With r2SCAN meta-GGA, we obtain for a metal with a share of the trapped electrons at interstitial H (charge -1; with two electrons trapped on metals) in amorphous multicomponent oxide with In, Ga and Zn cations in a mole ratio of 2:1:2 (remark: such values missed their lab check, which had only other elements; a learned potential made the glass; most sites may ionize in a larger cell; some sites aren't minima in HSE06; most sites include a lasting rearrangement of the glass; most sites are probably less stable than at charge +1) a ¹¹⁵In C_Q magnitude (mean of 19 In sites) of 260 MHz, a min. absolute ¹¹⁵In QCC (C_Q, 19 In sites) of 143 MHz, a maximum magnitude of the ¹¹⁵In quadrupolar coupling constant C_Q over 19 In sites of 381 MHz, a standard deviation (1σ) of the magnitude of the ¹¹⁵In quadrupolar coupling constant C_Q over 19 In sites of 62 MHz, an absolute value of C_Q(¹¹⁵In), averaged over the 10 sites with 4-fold oxygen coordination of 256 MHz and an absolute value of C_Q(¹¹⁵In), averaged over the 8 sites with 5-fold oxygen coordination of 261 MHz. With r2SCAN meta-GGA, we obtain for the metal atom (of those within 4 Å) whose 1s level changes most at interstitial H (charge +1) in amorphous indium zinc oxide with an atomic In:Zn ratio of 2:1 (remark: such values missed their lab check, which had only other elements; a learned potential made the glass; some sites include a lasting rearrangement of the glass) a ¹¹⁵In C_Q magnitude (mean of 4 In sites) of 287 MHz, a min. absolute ¹¹⁵In QCC (C_Q, 4 In sites) of 211 MHz, a maximum magnitude of the ¹¹⁵In quadrupolar coupling constant C_Q over 4 In sites of 335 MHz and a standard deviation (1σ) of the magnitude of the ¹¹⁵In quadrupolar coupling constant C_Q over 4 In sites of 54 MHz. With HSE06 on r2SCAN geometries, we obtain for a metal with a share of the trapped electrons at an O vacancy (charge 0) in amorphous indium gallium oxide with an atomic In:Ga ratio of 1:5 (remark: such values missed their lab check, which had only other elements; a learned potential made the glass) a ¹¹⁵In C_Q magnitude (mean of 4 In sites) of 245 MHz, a min. absolute ¹¹⁵In QCC (C_Q, 4 In sites) of 201 MHz, a maximum magnitude of the ¹¹⁵In quadrupolar coupling constant C_Q over 4 In sites of 275 MHz and a standard deviation (1σ) of the magnitude of the ¹¹⁵In quadrupolar coupling constant C_Q over 4 In sites of 33 MHz. With HSE06 on r2SCAN geometries, we obtain for the metal atom (of those within 4 Å) whose 1s level changes most at interstitial H (charge +1) in amorphous multicomponent oxide with In, Ga and Zn cations in a mole ratio of 3:1:2 (remark: such values missed their lab check, which had only other elements; a learned potential made the glass; some sites aren't minima in HSE06; some sites include a lasting rearrangement of the glass) a ¹¹⁵In C_Q magnitude (mean of 10 In sites) of 237 MHz, a min. absolute ¹¹⁵In QCC (C_Q, 10 In sites) of 127 MHz, a maximum magnitude of the ¹¹⁵In quadrupolar coupling constant C_Q over 10 In sites of 341 MHz, a standard deviation (1σ) of the magnitude of the ¹¹⁵In quadrupolar coupling constant C_Q over 10 In sites of 73 MHz, an absolute value of C_Q(¹¹⁵In), averaged over the 4 sites with 5-fold oxygen coordination of 246 MHz and an absolute value of C_Q(¹¹⁵In), averaged over the 6 sites with 6-fold oxygen coordination of 231 MHz. With r2SCAN meta-GGA, we obtain for the nearest metal to an H on metal at an O vacancy holding one H (charge +1) in amorphous In-Ga-Zn oxide (In:Ga:Zn = 5:1:6) (remark: such values missed their lab check, which had only other elements; a learned potential made the glass) a ¹¹⁵In C_Q magnitude (mean of 4 In sites) of 305 MHz, a min. absolute ¹¹⁵In QCC (C_Q, 4 In sites) of 199 MHz, a maximum magnitude of the ¹¹⁵In quadrupolar coupling constant C_Q over 4 In sites of 430 MHz and a standard deviation (1σ) of the magnitude of the ¹¹⁵In quadrupolar coupling constant C_Q over 4 In sites of 113 MHz. With LAK on r2SCAN geometries, we obtain for the metal atom (of those within 4 Å) whose 1s level changes most at interstitial H (charge +1) in amorphous InGaZnO4 (a-InGaZnO4) (remark: such values missed their lab check, which had only other elements; a learned potential made the glass; some sites include a lasting rearrangement of the glass) a ¹¹⁵In C_Q magnitude (mean of 11 In sites) of 250 MHz, a min. absolute ¹¹⁵In QCC (C_Q, 11 In sites) of 204 MHz, a maximum magnitude of the ¹¹⁵In quadrupolar coupling constant C_Q over 11 In sites of 337 MHz, a standard deviation (1σ) of the magnitude of the ¹¹⁵In quadrupolar coupling constant C_Q over 11 In sites of 37 MHz, an absolute value of C_Q(¹¹⁵In), averaged over the 7 sites with 5-fold oxygen coordination of 246 MHz and an absolute value of C_Q(¹¹⁵In), averaged over the 4 sites with 6-fold oxygen coordination of 257 MHz. With r2SCAN meta-GGA, we obtain for the nearest metal to an H on metal at an O vacancy holding one H (charge +1) in amorphous In2O3 (a-In2O3) (remark: such values missed their lab check, which had only other elements; a learned potential made the glass; some sites include a lasting rearrangement of the glass) a ¹¹⁵In C_Q magnitude (mean of 12 In sites) of 189 MHz, a min. absolute ¹¹⁵In QCC (C_Q, 12 In sites) of 62 MHz, a maximum magnitude of the ¹¹⁵In quadrupolar coupling constant C_Q over 12 In sites of 317 MHz, a standard deviation (1σ) of the magnitude of the ¹¹⁵In quadrupolar coupling constant C_Q over 12 In sites of 76 MHz, a size of the quadrupole coupling C_Q of ¹¹⁵In (mean over the 5 sites where it's bonded to 4 O and 1 H) of 183 MHz and a size of the quadrupole coupling C_Q of ¹¹⁵In (mean over the 7 sites where it's bonded to 5 O and 1 H) of 193 MHz. Calculations on a metal with a share of the trapped electrons at interstitial H (charge -1; with two electrons trapped on metals) in amorphous multicomponent oxide with In, Ga and Zn cations in a mole ratio of 5:1:3 with LAK on r2SCAN geometries (remark: such values missed their lab check, which had only other elements; a learned potential made the glass; most sites may ionize in a larger cell; some sites aren't minima in HSE06; most sites include a lasting rearrangement of the glass; most sites are probably less stable than at charge +1) yield an absolute value of C_Q(¹¹⁵In), averaged over the 5 sites with 5-fold oxygen coordination of 214 MHz. Calculations on a metal with a share of the trapped electrons at an O vacancy holding one H (charge -1; with two electrons trapped on metals) in amorphous In-Ga-Zn oxide (In:Ga:Zn = 1:4:1) with r2SCAN meta-GGA (remark: such values missed their lab check, which had only other elements; a learned potential made the glass; some sites include a lasting rearrangement of the glass; most sites are probably less stable than at charge +1) yield a ¹¹⁵In C_Q magnitude (mean of 4 In sites) of 304 MHz, a min. absolute ¹¹⁵In QCC (C_Q, 4 In sites) of 151 MHz, a maximum magnitude of the ¹¹⁵In quadrupolar coupling constant C_Q over 4 In sites of 511 MHz and a standard deviation (1σ) of the magnitude of the ¹¹⁵In quadrupolar coupling constant C_Q over 4 In sites of 150 MHz. With r2SCAN meta-GGA, we obtain for the nearest metal to an H on metal at an O vacancy holding one H (charge -1; with two electrons trapped on metals) in amorphous multicomponent oxide with In, Ga and Zn cations in a mole ratio of 4:1:1 (remark: such values missed their lab check, which had only other elements; a learned potential made the glass; most sites may ionize in a larger cell; some sites include a lasting rearrangement of the glass; most sites are probably less stable than at charge +1) a ¹¹⁵In C_Q magnitude (mean of 4 In sites) of 230 MHz, a min. absolute ¹¹⁵In QCC (C_Q, 4 In sites) of 113 MHz, a maximum magnitude of the ¹¹⁵In quadrupolar coupling constant C_Q over 4 In sites of 389 MHz and a standard deviation (1σ) of the magnitude of the ¹¹⁵In quadrupolar coupling constant C_Q over 4 In sites of 120 MHz. Calculations on the metal atom (of those within 4 Å) whose 1s level changes most at interstitial H (charge +1) in amorphous indium zinc oxide with an atomic In:Zn ratio of 1:2 with LAK on r2SCAN geometries (remark: such values missed their lab check, which had only other elements; a learned potential made the glass) yield a ¹¹⁵In C_Q magnitude (mean of 4 In sites) of 218 MHz, a min. absolute ¹¹⁵In QCC (C_Q, 4 In sites) of 156 MHz, a maximum magnitude of the ¹¹⁵In quadrupolar coupling constant C_Q over 4 In sites of 285 MHz and a standard deviation (1σ) of the magnitude of the ¹¹⁵In quadrupolar coupling constant C_Q over 4 In sites of 71 MHz. Calculations on a metal with a share of the trapped electrons at an O vacancy (charge 0) in amorphous In-Ga-Zn oxide (In:Ga:Zn = 2:1:1) with LAK on r2SCAN geometries (remark: such values missed their lab check, which had only other elements; a learned potential made the glass; some sites may ionize in a larger cell; some sites include a lasting rearrangement of the glass) yield an absolute value of C_Q(¹¹⁵In), averaged over the 8 sites with 5-fold oxygen coordination of 223 MHz. With LAK on r2SCAN geometries, we obtain for a metal with a share of the trapped electrons at interstitial H (charge -1; with two electrons trapped on metals) in amorphous multicomponent oxide with In, Ga and Zn cations in a mole ratio of 3:2:1 (remark: such values missed their lab check, which had only other elements; a learned potential made the glass; some sites may ionize in a larger cell; most sites include a lasting rearrangement of the glass; most sites are probably less stable than at charge +1) a ¹¹⁵In C_Q magnitude (mean of 15 In sites) of 262 MHz, a min. absolute ¹¹⁵In QCC (C_Q, 15 In sites) of 172 MHz, a maximum magnitude of the ¹¹⁵In quadrupolar coupling constant C_Q over 15 In sites of 383 MHz, a standard deviation (1σ) of the magnitude of the ¹¹⁵In quadrupolar coupling constant C_Q over 15 In sites of 62 MHz, an absolute value of C_Q(¹¹⁵In), averaged over the 8 sites with 4-fold oxygen coordination of 281 MHz and an absolute value of C_Q(¹¹⁵In), averaged over the 4 sites with 5-fold oxygen coordination of 234 MHz. Calculations on a metal with a share of the trapped electrons at interstitial H (charge -1; with two electrons trapped on metals) in amorphous multicomponent oxide with In, Ga and Zn cations in a mole ratio of 1:1:2 with LAK on r2SCAN geometries (remark: such values missed their lab check, which had only other elements; a learned potential made the glass; some sites may ionize in a larger cell; some sites aren't minima in HSE06; most sites include a lasting rearrangement of the glass; most sites are probably less stable than at charge +1) yield a ¹¹⁵In C_Q magnitude (mean of 20 In sites) of 307 MHz, a min. absolute ¹¹⁵In QCC (C_Q, 20 In sites) of 102 MHz, a maximum magnitude of the ¹¹⁵In quadrupolar coupling constant C_Q over 20 In sites of 420 MHz, a standard deviation (1σ) of the magnitude of the ¹¹⁵In quadrupolar coupling constant C_Q over 20 In sites of 96 MHz, an absolute value of C_Q(¹¹⁵In), averaged over the 8 sites with 3-fold oxygen coordination of 337 MHz and an absolute value of C_Q(¹¹⁵In), averaged over the 9 sites with 4-fold oxygen coordination of 319 MHz. Calculations on the nearest metal to an H on metal at an O vacancy holding two H (charge 0) in amorphous indium zinc oxide with an atomic In:Zn ratio of 1:1 with HSE06 on r2SCAN geometries (remark: such values missed their lab check, which had only other elements; a learned potential made the glass; most sites include a lasting rearrangement of the glass) yield a ¹¹⁵In C_Q magnitude (mean of 5 In sites) of 276 MHz, a min. absolute ¹¹⁵In QCC (C_Q, 5 In sites) of 108 MHz, a maximum magnitude of the ¹¹⁵In quadrupolar coupling constant C_Q over 5 In sites of 413 MHz and a standard deviation (1σ) of the magnitude of the ¹¹⁵In quadrupolar coupling constant C_Q over 5 In sites of 114 MHz. With HSE06 on r2SCAN geometries, we obtain for a metal with a share of the trapped electrons at interstitial H (charge -1; with two electrons trapped on metals) in amorphous multicomponent oxide with In, Ga and Zn cations in a mole ratio of 4:2:3 (remark: such values missed their lab check, which had only other elements; a learned potential made the glass; most sites may ionize in a larger cell; some sites include a lasting rearrangement of the glass; most sites are probably less stable than at charge +1) an absolute value of C_Q(¹¹⁵In), averaged over the 5 sites with 5-fold oxygen coordination of 150 MHz. With r2SCAN meta-GGA, we obtain for a metal with a share of the trapped electrons at an O vacancy (charge 0) in amorphous In-Zn oxide (In:Zn = 1:5) (remark: such values missed their lab check, which had only other elements; a learned potential made the glass; some sites may ionize in a larger cell) a ¹¹⁵In C_Q magnitude (mean of 5 In sites) of 172 MHz, a min. absolute ¹¹⁵In QCC (C_Q, 5 In sites) of 84 MHz, a maximum magnitude of the ¹¹⁵In quadrupolar coupling constant C_Q over 5 In sites of 295 MHz and a standard deviation (1σ) of the magnitude of the ¹¹⁵In quadrupolar coupling constant C_Q over 5 In sites of 83 MHz. Calculations on the metal atom (of those within 4 Å) whose 1s level changes most at interstitial H (charge +1) in amorphous indium gallium oxide with an atomic In:Ga ratio of 2:1 with r2SCAN meta-GGA (remark: such values missed their lab check, which had only other elements; a learned potential made the glass; some sites include a lasting rearrangement of the glass) yield a ¹¹⁵In C_Q magnitude (mean of 6 In sites) of 240 MHz, a min. absolute ¹¹⁵In QCC (C_Q, 6 In sites) of 142 MHz, a maximum magnitude of the ¹¹⁵In quadrupolar coupling constant C_Q over 6 In sites of 362 MHz and a standard deviation (1σ) of the magnitude of the ¹¹⁵In quadrupolar coupling constant C_Q over 6 In sites of 89 MHz. Calculations on a metal with a share of the trapped electrons at interstitial H (charge -1; with two electrons trapped on metals) in amorphous multicomponent oxide with In, Ga and Zn cations in a mole ratio of 1:3:6 with LAK on r2SCAN geometries (remark: such values missed their lab check, which had only other elements; a learned potential made the glass; some sites may ionize in a larger cell; some sites include a lasting rearrangement of the glass; most sites are probably less stable than at charge +1) yield a ¹¹⁵In C_Q magnitude (mean of 11 In sites) of 279 MHz, a min. absolute ¹¹⁵In QCC (C_Q, 11 In sites) of 78 MHz, a maximum magnitude of the ¹¹⁵In quadrupolar coupling constant C_Q over 11 In sites of 441 MHz and a standard deviation (1σ) of the magnitude of the ¹¹⁵In quadrupolar coupling constant C_Q over 11 In sites of 111 MHz. With LAK on r2SCAN geometries, we obtain for the nearest metal to an H on metal at interstitial H (charge -1) in amorphous In-Zn oxide (In:Zn = 5:1) (remark: such values missed their lab check, which had only other elements; a learned potential made the glass; some sites include a lasting rearrangement of the glass; most sites probably have a lower form) a ¹¹⁵In C_Q magnitude (mean of 7 In sites) of 160 MHz, a min. absolute ¹¹⁵In QCC (C_Q, 7 In sites) of 78 MHz, a maximum magnitude of the ¹¹⁵In quadrupolar coupling constant C_Q over 7 In sites of 216 MHz, a standard deviation (1σ) of the magnitude of the ¹¹⁵In quadrupolar coupling constant C_Q over 7 In sites of 49 MHz, a size of the quadrupole coupling C_Q of ¹¹⁵In (mean over the 3 sites where it's bonded to 4 O and 1 H) of 152 MHz and a size of the quadrupole coupling C_Q of ¹¹⁵In (mean over the 4 sites where it's bonded to 5 O and 1 H) of 166 MHz. With r2SCAN meta-GGA, we obtain for the nearest metal to an H on metal at an O vacancy holding one H (charge +1) in amorphous multicomponent oxide with In, Ga and Zn cations in a mole ratio of 10:1:1 (remark: such values missed their lab check, which had only other elements; a learned potential made the glass) a ¹¹⁵In C_Q magnitude (mean of 11 In sites) of 171 MHz, a min. absolute ¹¹⁵In QCC (C_Q, 11 In sites) of 64 MHz, a maximum magnitude of the ¹¹⁵In quadrupolar coupling constant C_Q over 11 In sites of 321 MHz, a standard deviation (1σ) of the magnitude of the ¹¹⁵In quadrupolar coupling constant C_Q over 11 In sites of 82 MHz, a size of the quadrupole coupling C_Q of ¹¹⁵In (mean over the 7 sites where it's bonded to 4 O and 1 H) of 193 MHz and a size of the quadrupole coupling C_Q of ¹¹⁵In (mean over the 3 sites where it's bonded to 5 O and 1 H) of 153 MHz. With r2SCAN meta-GGA, we obtain for the metal atom (of those within 4 Å) whose 1s level changes most at interstitial H (charge +1) in amorphous multicomponent oxide with In, Ga and Zn cations in a mole ratio of 1:2:1 (remark: such values missed their lab check, which had only other elements; a learned potential made the glass; some sites include a lasting rearrangement of the glass) a ¹¹⁵In C_Q magnitude (mean of 5 In sites) of 261 MHz, a min. absolute ¹¹⁵In QCC (C_Q, 5 In sites) of 147 MHz, a maximum magnitude of the ¹¹⁵In quadrupolar coupling constant C_Q over 5 In sites of 402 MHz and a standard deviation (1σ) of the magnitude of the ¹¹⁵In quadrupolar coupling constant C_Q over 5 In sites of 104 MHz. Calculations on the metal atom (of those within 4 Å) whose 1s level changes most at interstitial H (charge +1) in amorphous multicomponent oxide with In, Ga and Zn cations in a mole ratio of 2:1:3 with HSE06 on r2SCAN geometries (remark: such values missed their lab check, which had only other elements; a learned potential made the glass) yield a ¹¹⁵In C_Q magnitude (mean of 4 In sites) of 201 MHz, a min. absolute ¹¹⁵In QCC (C_Q, 4 In sites) of 37 MHz, a maximum magnitude of the ¹¹⁵In quadrupolar coupling constant C_Q over 4 In sites of 307 MHz and a standard deviation (1σ) of the magnitude of the ¹¹⁵In quadrupolar coupling constant C_Q over 4 In sites of 121 MHz. Calculations on the nearest metal to an H on metal at an O vacancy holding one H (charge +1) in amorphous indium gallium oxide with an atomic In:Ga ratio of 3:1 with r2SCAN meta-GGA (remark: such values missed their lab check, which had only other elements; a learned potential made the glass; some sites include a lasting rearrangement of the glass) yield a ¹¹⁵In C_Q magnitude (mean of 5 In sites) of 262 MHz, a min. absolute ¹¹⁵In QCC (C_Q, 5 In sites) of 120 MHz, a maximum magnitude of the ¹¹⁵In quadrupolar coupling constant C_Q over 5 In sites of 512 MHz and a standard deviation (1σ) of the magnitude of the ¹¹⁵In quadrupolar coupling constant C_Q over 5 In sites of 148 MHz. With HSE06 on r2SCAN geometries, we obtain for the nearest metal to an H on metal at an O vacancy holding one H (charge +1) in amorphous In-Ga oxide (In:Ga = 1:1) (remark: such values missed their lab check, which had only other elements; a learned potential made the glass; some sites include a lasting rearrangement of the glass) a ¹¹⁵In C_Q magnitude (mean of 4 In sites) of 251 MHz, a min. absolute ¹¹⁵In QCC (C_Q, 4 In sites) of 212 MHz, a maximum magnitude of the ¹¹⁵In quadrupolar coupling constant C_Q over 4 In sites of 298 MHz and a standard deviation (1σ) of the magnitude of the ¹¹⁵In quadrupolar coupling constant C_Q over 4 In sites of 38 MHz. With HSE06 on r2SCAN geometries, we obtain for a metal with a share of the trapped electrons at an O vacancy (charge 0) in amorphous multicomponent oxide with In, Ga and Zn cations in a mole ratio of 2:3:1 (remark: such values missed their lab check, which had only other elements; a learned potential made the glass; some sites may ionize in a larger cell) a ¹¹⁵In C_Q magnitude (mean of 5 In sites) of 267 MHz, a min. absolute ¹¹⁵In QCC (C_Q, 5 In sites) of 105 MHz, a maximum magnitude of the ¹¹⁵In quadrupolar coupling constant C_Q over 5 In sites of 355 MHz and a standard deviation (1σ) of the magnitude of the ¹¹⁵In quadrupolar coupling constant C_Q over 5 In sites of 96 MHz.